DFT results

ordered Zn₀.₂₅Hg₀.₇₅Se (space group P-43m, cubic) was studied in PET-MAD-S 1.6+D3(BJ) (machine-learned potential), where its ΔE_mix vs. F-43m ZnSe and F-43m HgSe equals 9.984 meV per atom.

Within SCAN0, ordered Zn₀.₅Hg₀.₅Se (space group P-4m2, tetragonal) (remark: doubtful: it includes the strain energy of another functional's geometry) is found to have a ΔE_mix vs. F-43m ZnSe and F-43m HgSe of 13.54 meV per atom.